Compound	Case	Method	Remark	Reflected Ar kinetic energy [eV]	Final-to-initial energy ratio of scattered Ar [%]	Angle of reflection θ_r of Ar relative to the normal [deg]	Deflection angle of the reflected Ar from its incoming direction [deg]
initially bare TiN(100), after 11.2 exchanges per nm² of N for 2 O	one impact of a neutral 25 eV Ar atom, incident along the normal, on a line that passes 1.72 Å from O 0.4 Å above the top and 1.61 Å from O 0.2 Å above the top, slab at 0 K	r²SCAN molecular dynamics	not checked against measurements; one trajectory, not a mean	2.71	10.8	14	166